DFT results

Within r²SCAN, Tl$_{2}$Ca$_{2}$N (space group P-3m1) is found to have a mean Bader charge (Ca) of 1.37 e, a mean Bader charge (Tl) of -0.36 e and a mean Bader charge (N) of -2.02 e. Au$_{2}$RhLa$_{2}$ (space group C2/m) was studied in r²SCAN, where its elastic constant (C46) equals -7.7 GPa.